Calculated properties

A-type Gd$_2$O$_3$, Bi-on-Gd substitution, 1 in 12
functional: LDA+U
net spin moment of the cell: 77 μB
largest spin moment on one atom: 6.860 μB

SrSnP$_2$O$_8$ in P$\bar{3}$, neutral H at an interstitial site, 36-atom cell
functional: DFT-PBEsol
net spin moment of the cell: 1 μB
largest spin moment on one atom: 0.250 μB

antifluorite Li$_6$CoO$_4$, N-on-O substitution, 1 in 16
functional: DFT (r2SCAN)
net spin moment of the cell: 13 μB
largest spin moment on one atom: 2.655 μB

Y$_2$Co$_2$Ga in C2/m, Pb-on-Ga substitution, 1 in 6
functional: BEEF-vdW
remark: doubtful
net spin moment of the cell: 6.14 μB

ramsdellite-type TiO$_2$, Re-on-Ti substitution, 1 in 8
functional: RS-DDH
net spin moment of the cell: 3 μB
largest spin moment on one atom: 2.411 μB

ordered Hf$_{0.25}$Zr$_{0.75}$S$_{1.5}$Se$_{0.5}$ in P1, neutral S monovacancy (site 3 of 6), 24-atom cell
functional: rVV10
remark: doubtful: it relaxed to a cell whose proportions differ from the given one's by over 8%
net spin moment of the cell: 1.633 μB
largest spin moment on one atom: 0.259 μB

In$_2$GaP$_2$As in Cm, neutral In monovacancy (site 4 of 4), 36-atom cell
functional: OFR2
remark: doubtful: the moment doesn't fit the electron count, so bands are partly filled on this k-mesh
net spin moment of the cell: 0.666 μB
largest spin moment on one atom: 0.270 μB

monoclinic NiWO$_4$, Gd-on-W substitution, 1 in 4
functional: hybrid DFT (HSE06)
remark: not the ground state; doubtful
net spin moment of the cell: 12 μB

RbKAgP in P2$_1$/m, neutral K monovacancy, 32-atom cell
functional: DFT-PBEsol
remark: doubtful: the moment doesn't fit the electron count, so bands are partly filled on this k-mesh
net spin moment of the cell: 0.751 μB
largest spin moment on one atom: 0.096 μB

SnPtO4 in I41md, F substituting for O (next to 1 Pt and 2 Sn), 1 in 16
functional: DFT (r2SCAN)
remark: doubtful: two programs disagree under PBEsol
net spin moment of the cell: 1 μB
largest spin moment on one atom: 0.531 μB

hexagonal KAuCl2 in P63/mmc, No. 194, tellurium substituting for chlorine, substituted fraction x = 1/16
functional: DFT-PBEsol
net spin moment of the cell: 1.003 μB
largest spin moment on one atom: 0.378 μB

B3 BeSe, Fe-on-Be substitution, 1 in 27
functional: DFT (r2SCAN)
net spin moment of the cell: 4.001 μB
largest spin moment on one atom: 3.378 μB

RbMg$_4$Sb$_3$ in R$\bar{3}$m, In-on-Mg substitution (4-fold site), 1 in 16
functional: LAK
remark: doubtful: the moment doesn't fit the electron count, so bands are partly filled on this k-mesh
net spin moment of the cell: 0.556 μB
largest spin moment on one atom: 0.104 μB

CaHSBr in P6$_3$mc, Se-on-Br substitution, 1 in 18
functional: DFT (LDA)
net spin moment of the cell: 1 μB
largest spin moment on one atom: 0.829 μB

Hf$_2$PtS$_5$Se in P3m1, As-on-Se substitution, 1 in 4
functional: HSE06+D3(BJ)
remark: doubtful
net spin moment of the cell: 0.000 μB
largest spin moment on one atom: 0.000 μB

Ga$_4$Al$_2$P$_3$Sb$_3$ in P3m1, Zn-on-Ga substitution (site 4 of 4), 1 in 12
functional: DFT-PBEsol
remark: doubtful
net spin moment of the cell: 0.165 μB
largest spin moment on one atom: 0.019 μB

Ruddlesden-Popper Ba$_2$ZrO$_4$, P-on-O substitution (next to 2 Zr), 1 in 20
functional: r2SCAN+rVV10
net spin moment of the cell: 1 μB
largest spin moment on one atom: 0.454 μB

CoPtF$_6$ in P$\bar{3}$1c, neutral Co self-interstitial, 48-atom cell
functional: DFT-PBEsol
net spin moment of the cell: 19 μB
largest spin moment on one atom: 2.589 μB

ZnSiO$_3$ in R3m, N-on-O substitution (site 1 of 3), 16.7% N
functional: DFT-PBEsol
net spin moment of the cell: 0.995 μB
largest spin moment on one atom: 0.466 μB

alpha-Zn$_3$P$_2$ in P4$_2$/nmc, vanadium-on-Zn substitution (site 3 of 3), 1 in 24
functional: DFT (r2SCAN)
net spin moment of the cell: 3 μB
largest spin moment on one atom: 2.266 μB

Mg$_2$ScNbO$_6$ in R3, P-on-O substitution (site 1 of 2), 1 in 24
functional: DFT (r2SCAN)
net spin moment of the cell: 1 μB
largest spin moment on one atom: 0.438 μB

ZrFeZn4 in F-43m, Cr substituting for Fe, 1 in 4
functional: DFT (r2SCAN)
remark: doubtful: the moment doesn't fit the electron count, so bands are partly filled on this k-mesh
net spin moment of the cell: 4.784 μB
largest spin moment on one atom: 3.162 μB

Mg$_2$VNi$_9$ in P4/mmm, Ti-on-vanadium substitution, 1 in 4
functional: GAM
net spin moment of the cell: 0.002 μB
largest spin moment on one atom: 0.001 μB

Mg$_2$HgZn$_3$S$_6$ in Cm, Sb-on-Zn substitution (site 3 of 3), 1 in 9
functional: BLYP
net spin moment of the cell: 0.998 μB
largest spin moment on one atom: 0.300 μB

L12 FePd3 in Pm-3m, Zr substituting for Fe, 1 in 8
functional: DFT-PBEsol
remark: doubtful
net spin moment of the cell: 29.91 μB

ordered Sr$_{0.25}$Ca$_{0.75}$HfO$_3$ in Pm, In-on-Ca substitution (site 2 of 3), 1 in 6
functional: DFT-PBEsol
net spin moment of the cell: 1 μB
largest spin moment on one atom: 0.223 μB

wolframite-type ScTaO$_4$, Pt-on-Sc substitution, 1 in 4
functional: DFT (r2SCAN)
net spin moment of the cell: 1 μB
largest spin moment on one atom: 0.566 μB

Sr$_3$Ta$_2$O$_8$ in R$\bar{3}$m, neutral Sr monovacancy (4-fold site), 52-atom cell
functional: GAM
net spin moment of the cell: 2 μB

stannite-type Cu$_2$CdSnSe$_4$, Pd-on-Cu substitution, 1 in 8
functional: DFT (r2SCAN)
remark: doubtful
net spin moment of the cell: 0.333 μB
largest spin moment on one atom: 0.141 μB

Cs$_3$MnO$_3$ in P1, Sr-on-Cs substitution (5-fold site), 1 in 12
functional: DFT-PBEsol
remark: doubtful: the moment doesn't fit the electron count, so bands are partly filled on this k-mesh
net spin moment of the cell: 0.896 μB
largest spin moment on one atom: 2.986 μB

Cu$_2$MnGaSe$_4$ in I$\bar{4}$2m, Si-on-Ga substitution, 1 in 4
functional: HSE03
net spin moment of the cell: 17 μB
largest spin moment on one atom: 4.346 μB

PbTi$_3$O$_7$ in P2$_1$/m, Sb-on-Ti substitution (site 3 of 3), 1 in 12
functional: r2SCAN+rVV10
net spin moment of the cell: 1 μB
largest spin moment on one atom: 0.127 μB